Calculated properties

Calculations on Cu5ZnGa2 (P4/mmm) with r2SCAN yield a plasma frequency of 8.62 eV, a rms Fermi velocity of 12.6 ×10⁵ m/s, a resistivity times mean free path of 8.43 ×10⁻¹⁶ Ω m², a lowest plasma frequency of 8.36 eV, a highest plasma frequency of 8.74 eV and a resistivity times mean free path along best axis of 8.18 ×10⁻¹⁶ Ω m².
Calculations on AgSn2Se4 (Fd-3m) with r2SCAN+rVV10 yield a plasma frequency of 3.02 eV, a rms Fermi velocity of 4.51 ×10⁵ m/s and a resistivity times mean free path of 25.7 ×10⁻¹⁶ Ω m².
With r2SCAN, we obtain for cubic Y2RuCu (Fm-3m, no. 225) a plasma frequency of 5.15 eV, a rms Fermi velocity of 6.18 ×10⁵ m/s and a resistivity times mean free path of 11.6 ×10⁻¹⁶ Ω m².
With r2SCAN, we obtain for orthorhombic Rh2NiSb (Pmmn, no. 59) a plasma frequency of 4.43 eV, a rms Fermi velocity of 3.93 ×10⁵ m/s, a resistivity times mean free path of 11.6 ×10⁻¹⁶ Ω m², a lowest plasma frequency of 4.33 eV, a highest plasma frequency of 4.60 eV and a resistivity times mean free path along best axis of 10.1 ×10⁻¹⁶ Ω m².
With r2SCAN+rVV10, we obtain for Ca3Zn2Sb4 (C2/m) a plasma frequency of 2.58 eV, a rms Fermi velocity of 4.06 ×10⁵ m/s, a resistivity times mean free path of 32.5 ×10⁻¹⁶ Ω m², a lowest plasma frequency of 0.83 eV, a highest plasma frequency of 3.25 eV and a resistivity times mean free path along best axis of 21.4 ×10⁻¹⁶ Ω m².
Calculations on MgPtGe (Pnma) with r2SCAN yield a plasma frequency of 5.04 eV, a rms Fermi velocity of 7.65 ×10⁵ m/s, a resistivity times mean free path of 15.6 ×10⁻¹⁶ Ω m², a lowest plasma frequency of 4.43 eV, a highest plasma frequency of 5.39 eV and a resistivity times mean free path along best axis of 13.8 ×10⁻¹⁶ Ω m².
With r2SCAN, we obtain for NbPd12Zn3 (P4/mmm) a plasma frequency of 3.58 eV, a rms Fermi velocity of 2.89 ×10⁵ m/s, a resistivity times mean free path of 13.4 ×10⁻¹⁶ Ω m², a lowest plasma frequency of 2.53 eV, a highest plasma frequency of 4.01 eV and a resistivity times mean free path along best axis of 11.0 ×10⁻¹⁶ Ω m².
With r2SCAN+rVV10, we obtain for orthorhombic ordered LaTe0.2S0.8 (Immm, no. 71) a plasma frequency of 4.79 eV, a rms Fermi velocity of 6.47 ×10⁵ m/s, a resistivity times mean free path of 14.8 ×10⁻¹⁶ Ω m², a lowest plasma frequency of 4.47 eV, a highest plasma frequency of 5.13 eV and a resistivity times mean free path along best axis of 13.3 ×10⁻¹⁶ Ω m².